Calculated properties

[HSE06] rhombohedral InYSe₂ (R3m, No. 160), neutral In-on-Se antisite (InSe) (3-fold site), supercell of 28 atoms: calculated energy gap between occupied and unoccupied states = 0.000 eV
[PBEsol] Sn2Ge3S2Se3 (Cm): calculated energy gap between occupied and unoccupied states = 0.061 eV
[DD-r2SCANH] rhombohedral YLa₃O₆ (R3̄, No. 148), substitutional P impurity at the O site (PO) (site 1 of 2), 1 out of 24: calculated energy gap between occupied and unoccupied states = 2.659 eV, net magnetic moment of the simulation cell (spin only) = 1 μ_B, maximum local spin moment = 0.554 μ_B
[mBEEF] trigonal ordered WSe₀.₅Te₁.₅ (P3̄m1, No. 164), neutral W-on-Te antisite (WTe) (site 1 of 3), supercell of 48 atoms: calculated energy gap between occupied and unoccupied states = 0.000 eV